Computed values

crystal  symmetry  method  remark  density ρ [g/cc]
La5Mg4Sn  P4/mmm  DFT-r2SCAN  elastically unstable  4.80
SrCaTiO4  I4mm  DFT-r2SCAN  -  4.37